Q: What does DFT-LDA give for In4Ga3AlSe8 (P-42m)?
A: The density of states within about 0.4 eV of the Fermi level is 0.148 states/eV per atom.

Q: What does r2SCAN meta-GGA give for a neutral O monovacancy (3-fold site) in PdAgO₃ (palladium silver oxide) (Cmmm, #65) (30-atom cell) (remark: doubtful: the average over energy may be far from the value at the Fermi level itself, and can even change the other way)?
A: The density of states within about 0.4 eV of the Fermi level is 0.393 states/eV per atom.

Task: estimate the r2SCAN meta-GGA result for a neutral H interstitial defect in WSi₂C₃ (P3m1, #156) (24-atom cell).
Answer: density of states within about 0.4 eV of the Fermi level 0.259 states/eV per atom

Task: estimate the optB88-vdW result for P substituting for N in Zr₅Ge₃N (P6₃/mcm, #193) (1 in 4).
Answer: density of states within about 0.4 eV of the Fermi level 0.461 states/eV per atom

Task: estimate the HSE12s result for ScZrAuZn intermetallic (P4mm, #99).
Answer: density of states within about 0.4 eV of the Fermi level 0.695 states/eV per atom

Task: estimate the HSE06 hybrid DFT result for Si substituting for Ge in MgLu2Ge2 (P4/mbm) (1 in 12).
Answer: density of states within about 0.4 eV of the Fermi level 0.208 states/eV per atom

Q: What does r2SCAN meta-GGA give for a neutral N self-interstitial in HfNb₂VN₄ (hafnium niobium vanadium nitride) (P3m1, #156) (32-atom cell)?
A: The density of states within about 0.4 eV of the Fermi level is 0.320 states/eV per atom.

Task: estimate the DFT (PBEsol) result for La₃Pt₂NiZn₃ intermetallic (P6̄2m, #189).
Answer: density of states within about 0.4 eV of the Fermi level 0.651 states/eV per atom

Q: What does WC give for Hf substituting for Ru in CsCl-type VRu (6.25% Hf)?
A: The density of states within about 0.4 eV of the Fermi level is 1.478 states/eV per atom.

Q: What does r2SCAN meta-GGA give for Cd substituting for Zn (site 1 of 3) in CaZn11 (I41/amd) (1 in 22)?
A: The density of states within about 0.4 eV of the Fermi level is 0.184 states/eV per atom.

Task: estimate the r2SCAN meta-GGA result for Ga substituting for Al in Pt3Al (I4/mcm) (1 in 8).
Answer: density of states within about 0.4 eV of the Fermi level 0.486 states/eV per atom

Q: What does HSE06 hybrid DFT give for a neutral Al-on-Ag antisite (next to 8 Ag and 4 Al) in AgAl (C2/m) (24-atom cell)?
A: The density of states within about 0.4 eV of the Fermi level is 0.233 states/eV per atom.

Task: estimate the r2SCAN+D3(BJ) result for Mg6RhAg (I4/mmm).
Answer: density of states within about 0.4 eV of the Fermi level 0.328 states/eV per atom

Task: estimate the HSE12s result for Ag substituting for Cu (site 1 of 4) in Cu₉Sn₂Sb (copper tin antimonide) (C2/m, #12) (1 in 36).
Answer: density of states within about 0.4 eV of the Fermi level 0.194 states/eV per atom

Task: estimate the r2SCAN meta-GGA result for a neutral N interstitial defect in Ti₂Ir₉Ni intermetallic (P4/mmm, #123) (48-atom cell).
Answer: density of states within about 0.4 eV of the Fermi level 0.862 states/eV per atom

Q: What does DFT (PBEsol) give for Si substituting for Al (site 1 of 3) in InAl₅ intermetallic (P4/mmm, #123) (1 in 20)?
A: The density of states within about 0.4 eV of the Fermi level is 0.406 states/eV per atom.

Q: What does DFT (PBEsol) give for CaCuAl intermetallic (Pnma, #62)?
A: The density of states within about 0.4 eV of the Fermi level is 0.430 states/eV per atom, the shear modulus (Hill average) is 32.29 GPa, the Young's modulus (Hill average) is 82.69 GPa, the Poisson's ratio (Hill average) is 0.281, the longitudinal speed of sound in a polycrystal is 5.310 km/s and the transverse speed of sound in a polycrystal is 2.933 km/s.

Task: estimate the DFT (PBEsol) result for Ru substituting for In in PtIn₂ intermetallic (Fm3̄m, #225) (1 in 16).
Answer: density of states within about 0.4 eV of the Fermi level 0.418 states/eV per atom

Q: What does DFT (PBEsol) give for a neutral Ni monovacancy (site 2 of 2) in G-phase Ti₆Ni₇Al₁₆ (29-atom cell)?
A: The density of states within about 0.4 eV of the Fermi level is 0.455 states/eV per atom.

Task: estimate the r2SCAN meta-GGA result for a neutral Ni-on-Al antisite in a sheet of Ni5AlSe2 (32-atom cell).
Answer: density of states within about 0.4 eV of the Fermi level 0.638 states/eV per atom, spin polarisation near the Fermi level -21.17 % and largest spin moment on one atom 1.123 μB

Task: estimate the DFT (PBEsol) result for Ir₂Sn intermetallic (Pnma, #62).
Answer: density of states within about 0.4 eV of the Fermi level 0.552 states/eV per atom

Q: What does HSE06 hybrid DFT give for a neutral Y vacancy (12-fold site) in Y2Pt5Si2 (P4/mmm) (36-atom cell)?
A: The density of states within about 0.4 eV of the Fermi level is 0.338 states/eV per atom.

Q: What does HSE06 hybrid DFT give for Ta substituting for Nb in Nb₂WCo₉ intermetallic (P4/mmm, #123) (1 in 8)?
A: The density of states within about 0.4 eV of the Fermi level is 0.489 states/eV per atom.

Q: What does r2SCAN+rVV10 give for a neutral Zr monovacancy (site 2 of 4) in Zr₄Mo₄CN₇ (Pm, #6) (32-atom cell)?
A: The density of states within about 0.4 eV of the Fermi level is 0.328 states/eV per atom.